## V₃CrMgS₈ (space group R3m)
r²SCAN results
resistivity–mean free path product along the worst axis: 102 ×10⁻¹⁶ Ω m²
spin polarization of the current: 100 %